Simulation summary

Compound  System  Functional  Ti-N bond length (avg.) [angstrom]  Shortest intermolecular P···H distance [angstrom]  Shortest intermolecular C···H distance [angstrom]  Closest intermolecular H···H contact [angstrom]
solid Ti(C10H18N2P)3 (C10H18N2P has SMILES CC(C)(C)c1n[n-]c(C(C)(C)C)p1)  crystalline molecular solid, P-1, 2 formula units per primitive unit cell, crystallographic disorder removed in the model  rev-vdW-DF2  2.043  2.88  2.78  2.26